DFT results

We ran r2SCAN meta-GGA on BrClRb₂(110) surface (space group No. 123) (film thickness 8.7 Å) and found that its VBM depth below vacuum is 5.6 eV.
When a neutral Sn vacancy in SnGe7 (space group Amm2) (32-atom cell, Sn-rich) is calculated with r2SCAN meta-GGA, the energy of formation is 2.4 eV.
When AlGaN₂(112̄0) surface (space group No. 156) (film thickness 7.9 Å) is calculated with DFT (PBE), the nearest-neighbor distance averaged over all atoms is 1.873 Å, the film thickness measured between the outermost atomic centers is 6.465 Å and the minimum interatomic distance is 1.804 Å.
When a neutral O interstitial in MgCN2 (space group R-3m) (32-atom cell, from the pure elements) is calculated with DFT-LDA (remark: doubtful: it includes the strain energy of another functional's geometry), the energy of formation is 0.7 eV.
We ran r2SCAN+rVV10 on a 2D form of NbS₄Se₂W₂ (space group No. 8) (1L nanosheet) (remark: doubtful: it includes the strain energy of another functional's geometry) and found that its E_f is -0.9 eV/atom.
We ran r2SCAN+D3(BJ) on a C substitutional on N (next to 4 Si) in GeN₈Si₅ (space group No. 166) (sublattice concentration 1/16) (remark: doubtful) and found that its total magnetization of the cell is 0.997 Bohr magnetons.
When Mg₅O₆Zn(100) surface (space group No. 12) (film thickness 9.0 Å) is calculated with DFT (PBE), the γ_surf is 2.1 J/m^2.
When a 2D form of MoTe₄W (space group No. 31) (1L nanosheet) is calculated with DFT-LDA (remark: doubtful: it includes the strain energy of another functional's geometry), the E_f is -0.1 eV/atom.
We ran revPBE on CuRh2S4 (space group I41/amd) (remark: doubtful) and found that its density of states within about 0.4 eV of the Fermi energy is 0.507 states/eV per atom.
We ran DFT (PBE) on a 2D form of GeS₂Sb₂Te₂ and found that its cell parameter a is 4.084 Å and its out-of-plane distance between the outermost atoms is 10.32 Å.
We ran r2SCAN+rVV10 on a sheet of SnSb2Te4 (space group R-3m) (1 layer) and found that its E_vac − E_CBM is 4.2 eV.
We ran HSEsol on a Cl substitutional on O in layered CoLiO₂ (space group No. 166) (sublattice concentration 1/14) and found that its calculated maximum gap around the Fermi energy is 2.278 eV, its calculated highest occupied to lowest unoccupied eigenvalue gap is 0.000 eV, its total magnetization of the cell is 1 Bohr magnetons and its max. atomic spin moment ms is 0.381 Bohr magnetons.